Computed values

Compound & Case & Theory & Mean density of states in a window of roughly ±0.2 eV centred on EF [states/eV per atom] \\
\hline
Pt4NiCu4 & (001) slab, ~7 Å thick, indexed on the ordered crystal's axes & GGA-PBEsol & 1.070 \\